First-principles data

HSE06 on r²SCAN geometries gives an Zn atom inserted into amorphous Y2O3 (net charge +2, Fermi energy at midgap, cell average over ground-state sites) (remark: not checked against measurements; a learned potential made the glass; the glass settled further in some cells) an E_sol (ref. free Zn atom) of -2.51 eV.

r2SCAN predicts that an interstitial Cr atom in Ti2CN (I4_1/amd, No. 141) (alloy with ordered site occupancies) (remark: not checked against measurements) has a Cr defect formation energy (reference: elemental bulk Cr) of 7.45 eV.

PBEsol on r²SCAN geometries gives a Bi-on-Al substitution in RuAl (Pm-3m, No. 221) (chemical-potential range limited by precipitation of the pure elements or by vacancies forming spontaneously, without other compounds as competing phases) (remark: not checked against measurements) a defect formation energy of dissolved Bi, Ru-rich chemical potentials, bulk Bi reference of 1.46 eV and a defect formation energy of dissolved Bi, Al-rich chemical potentials, bulk Bi reference of 2.71 eV.

r²SCAN+rVV10 on rescaled r²SCAN geometries gives an interstitial He atom in TiAlN2 (I4_1/amd, No. 141) (preferred site, He(g) reference state) (remark: not checked against measurements) a solution energy E_sol excluding zero-point energy of 5.18 eV and a ΔE_sol (with r2SCAN ZPE correction) of 5.35 eV.

RPBE on r²SCAN geometries predicts that a Bi-on-Hf substitution in HfN (Fm-3m, No. 225) (remark: not checked against measurements) has a Bi impurity formation energy, referenced to bulk Bi and bulk Hf of 7.29 eV.

r2SCAN gives Sn on Ta's site in TaN (P-6m2) (remark: not checked against measurements) a Sn impurity formation energy, referenced to bulk Sn and bulk Ta of 5.38 eV.

RPBE on rescaled r²SCAN geometries gives the bound N–vacancy pair, with the vacancy on the Ti site, in Ti5Si3 (P6_3/mcm, No. 193) (Ti vacancy plus N, lowest of the inequivalent sites, 5 Ti in the first shell, vacancy formation energy included, N reference NH3 minus released H2, removed Ti relative to pure Ti) (remark: not checked against measurements; a site further from the vacancy may bind it more) a solution energy E_sol excluding zero-point energy of 1.36 eV and a ΔE_sol (with r2SCAN ZPE correction) of 0.94 eV.

PBEsol on r²SCAN geometries gives an extra Ni atom in amorphous sp²-bonded BN (net charge +2, Fermi energy at midgap, cell average over ground-state sites) (remark: not checked against measurements; the glass is a bond-switching model; the glass settled further in some cells) a formation energy in the Ni-rich limit (bulk Ni reference) of 2.63 eV and an E_sol (ref. free Ni atom) of -2.82 eV.